1. ordered CuInTe0.5S1.5 (C2, no. 5): r2SCAN + spin-orbit coupling (remark: The undoped crystal's own electrons and holes change the coefficient by 10 μV/K or more up to 10¹⁹ per cm³ at 600 K and up to 10²⁰ at 900 K, and the second set's often at heavier doping and lower temperature too. Those values, of which some even have their sign reversed, hang on the gap, and on giving electrons and holes the same relaxation time. r2SCAN usually makes a gap too narrow. HSE06 gives these bands a gap of 1.01 eV) undoped Seebeck coefficient along the third-best conducting direction at room temperature -447 μV K⁻¹, undoped Seebeck coefficient along the third-best conducting direction at 600 K -200 μV K⁻¹, undoped Seebeck coefficient along the third-best conducting direction at 900 K -129 μV K⁻¹
2. Ag2GeHgS4 (I-42m, no. 121): r2SCAN + spin-orbit coupling (remark: The undoped crystal's own electrons and holes change the coefficient by 10 μV/K or more up to 10¹⁸ per cm³ at 600 K and up to 10¹⁹ at 900 K, and the second set's often at heavier doping and lower temperature too. Those values, of which some even have their sign reversed, hang on the gap, and on giving electrons and holes the same relaxation time. r2SCAN usually makes a gap too narrow. HSE06 gives these bands a gap of 1.22 eV) undoped Seebeck coefficient at room temperature in the density-of-states scattering model -867 μV K⁻¹, undoped Seebeck coefficient at 600 K in the density-of-states scattering model -406 μV K⁻¹, undoped Seebeck coefficient at 900 K in the density-of-states scattering model -252 μV K⁻¹
3. BaCu3O4 (Cmmm, no. 65), 300 K: DFT-r2SCAN median mean free path of heat-carrying phonons 8.6 nm, median vg (heat carriers) 2.8 km/s, median lifetime of the phonons responsible for heat conduction 3.9 ps
4. Nb2O7Sn2 (C2/m, no. 12), holes: r2SCAN + spin-orbit coupling thermopower S with 1e+18 carriers/cm³ at room temperature 515 μV K⁻¹, thermopower S with 1e+19 carriers/cm³ at room temperature 319 μV K⁻¹, thermopower S with 1e+20 carriers/cm³ at room temperature 139 μV K⁻¹, thermopower S with 1e+21 carriers/cm³ at room temperature 39 μV K⁻¹
5. NaMgF3 (Pnma): DFT-r2SCAN frequency of the strongest IR mode 482 cm^-1, integrated intensity of the strongest infrared absorption band 159 km/mol, total intensity of the IR-active modes 1090 km/mol, highest polar longitudinal optical phonon frequency 596 cm^-1
6. AgCuGaInTe4 (I-4, no. 82), mobile electrons: HSE06 + spin-orbit coupling maximum power factor divided by relaxation time at room temperature with a Seebeck coefficient magnitude of at least 100 μV/K 1.1 ×10¹⁰ W/(m K² s), maximum power factor divided by relaxation time at 600 K with a Seebeck coefficient magnitude of at least 100 μV/K 4.4 ×10¹⁰ W/(m K² s)
7. CaIn2O4 (Fd-3m), electrons: r2SCAN + spin-orbit coupling thermopower S with 1e+18 carriers/cm³ at 900 K -490 μV K⁻¹, thermopower S with 1e+19 carriers/cm³ at 900 K -295 μV K⁻¹, thermopower S with 1e+20 carriers/cm³ at 900 K -123 μV K⁻¹
8. Ba2GeSe4 (Ama2, no. 40): r2SCAN+rVV10 (remark: without LO-TO splitting) maximum zone-center phonon frequency (no LO-TO splitting) 279 cm^-1
9. As2HgO6 (P-31m, no. 162): r2SCAN + spin-orbit coupling Seebeck coefficient at zero doping and T = 900 K -473 μV K⁻¹
10. BiO3Y3 (C2/m, no. 12), mobile electrons: HSE06 + spin-orbit coupling thermopower S with 1e+18 carriers/cm³ at room temperature -684 μV K⁻¹, thermopower S with 1e+19 carriers/cm³ at room temperature -486 μV K⁻¹, thermopower S with 1e+20 carriers/cm³ at room temperature -288 μV K⁻¹, thermopower S with 1e+21 carriers/cm³ at room temperature -97 μV K⁻¹
11. forsterite (Mg2O4Si) (Pnma, no. 62): DFT-r2SCAN Mg rms displacement from equilibrium along a, ⟨u_a²⟩^(1/2), at 298 K 0.074 Å, √⟨u_b²⟩ of Mg at 298 K 0.070 Å, Mg c-axis RMS displacement at 298 K 0.070 Å, Si rms displacement from equilibrium along a, ⟨u_a²⟩^(1/2), at 298 K 0.062 Å, √⟨u_b²⟩ of Si at 298 K 0.061 Å, Si c-axis RMS displacement at 298 K 0.052 Å
12. HgHo2O4 (C2/m, no. 12): DFT-r2SCAN vibrational free energy F_vib at T = 50 K 54 meV/atom, vibrational free energy F_vib at T = 100 K 51 meV/atom, vibrational free energy F_vib at T = 200 K 37 meV/atom, vibrational free energy F_vib at T = 298 K 15 meV/atom, vibrational free energy F_vib at T = 600 K -91 meV/atom, vibrational free energy F_vib at T = 1000 K -288 meV/atom
13. Cu3STe3V (R3m, no. 160): DFT-r2SCAN √⟨u²⟩ per Cartesian component for Cu at 0 K 0.049 Å, √⟨u²⟩ per Cartesian component for V at 0 K 0.041 Å, √⟨u²⟩ per Cartesian component for Te at 0 K 0.039 Å, √⟨u²⟩ per Cartesian component for S at 0 K 0.050 Å
14. BiF5Sn (C2/c, no. 15): DFT-r2SCAN (remark: has imaginary modes; without LO-TO splitting) maximum zone-center phonon frequency (no LO-TO splitting) 503 cm^-1
15. AgPb2Br5 (C2/c): DFT-HSE06 electronic dielectric constant 5.40, optical refractive index 2.32, birefringence Δn 0.084, normal-incidence reflectance below the band gap 0.159, electronic polarizability 32.8 Å³ per formula unit
16. AgVO3 (R-3): DFT-r2SCAN √⟨u²⟩ per Cartesian component for Ag at 0 K 0.044 Å, √⟨u²⟩ per Cartesian component for V at 0 K 0.041 Å, √⟨u²⟩ per Cartesian component for O at 0 K 0.059 Å